Simulation summary

Q: What does r2SCAN + one-dimensional multiphonon theory with HSE06 coupling give for the point defect Zn(Si) in alpha-quartz SiO2 (net spin 1 μB at charge -1 and 0 μB at charge -2) (remark: from an extrapolated curve; other routes probably dominate; such values missed their lab check badly, and real capture can be far faster)?
A: The direct nonradiative multiphonon hole capture cross section at room temperature, initial charge state -2 is 3.3e-21 cm².

Task: estimate the transition-state theory on HSE06-D3(BJ)//r2SCAN+rVV10 result for hexafluoroacetylacetone (enol) adsorbed on amorphous HfO2 surface bearing 6.7 OH groups per nm² (1.19 nm² cell, gas at 10 Pa) (remark: not checked against measurements; one patch of a glass that a learned potential made).
Answer: log10(θ) at adsorption-desorption equilibrium for the intact molecule, 250 °C, reactions ignored -4.4